First-principles data

With r2SCAN meta-GGA, we obtain for ruthenium interstitial in amorphous HfSiO4 (charge state 0, averaged over the lowest-energy site in each cell) (remark: this method missed its lab check; a learned potential made the glass) a distance from Ru to its nearest atom of 2.08 Å.
With r2SCAN meta-GGA, we obtain for an extra Ru atom in organosilicate glass (SiCOH) with two methyl groups to three Si (charge 0, mean over cells' lowest sites) (remark: this method missed its lab check; the glass is a bond-switching model) a distance from Ru to its nearest atom of 1.54 Å.